First-principles data

Formula & Symmetry & Method & Result \\
\hline
zirconium silicon selenide & P4/nmm & DFT-PBEsol & elastic constant C13 78.40 GPa; elastic constant C44 88.94 GPa \\
strontium disilicide & P-3m1 & DFT-PBE & elastic constant C13 29.72 GPa; elastic constant C33 68.20 GPa; elastic constant C44 41.85 GPa; Drude plasma energy (mean over directions) 3.072 eV; Drude plasma energy (in the basal plane) 3.303 eV; Drude plasma energy (along c) 2.548 eV \\
C4 Si3 Ti1 & P3m1 & GFN1-xTB (tight binding) & elastic constant C13 100.5 GPa; elastic constant C33 326.2 GPa; elastic constant C44 60.23 GPa; Poisson's ratio (Hill average) 0.297; longitudinal speed of sound in a polycrystal 9.640 km/s; transverse speed of sound in a polycrystal 5.182 km/s \\
Al3 As1 Sb2 & P3m1 & DFT-PBEsol & elastic constant C13 31.84 GPa; elastic constant C33 113.9 GPa; elastic constant C44 27.59 GPa \\
MgCd3S2Se2 & P3m1 & PBEsol+D3 & elastic constant C13 50.76 GPa; elastic constant C33 93.46 GPa; elastic constant C44 10.44 GPa; Poisson's ratio (Hill average) 0.406; longitudinal speed of sound in a polycrystal 4.108 km/s; transverse speed of sound in a polycrystal 1.631 km/s \\
LuGaAl2O6 (lutetium gallium aluminum oxide) & R3 & DFT-PBE & elastic constant C13 94.04 GPa; elastic constant C33 276.7 GPa; elastic constant C44 76.43 GPa; Poisson's ratio (Hill average) 0.296; longitudinal speed of sound in a polycrystal 6.763 km/s; transverse speed of sound in a polycrystal 3.638 km/s \\
Ag3Zn & R-3m & DFT-PBEsol & elastic constant C13 76.83 GPa; elastic constant C33 197.3 GPa; elastic constant C44 31.44 GPa; Poisson's ratio (Hill average) 0.364; longitudinal speed of sound in a polycrystal 4.013 km/s; transverse speed of sound in a polycrystal 1.854 km/s \\
Al3 As2 B1 P2 & P3m1 & r²SCAN+D3(BJ) & elastic constant C13 44.80 GPa; elastic constant C33 225.1 GPa; elastic constant C44 42.37 GPa; Poisson's ratio (Hill average) 0.260; Vickers hardness (empirical estimate) 8.050 GPa; longitudinal speed of sound in a polycrystal 7.095 km/s \\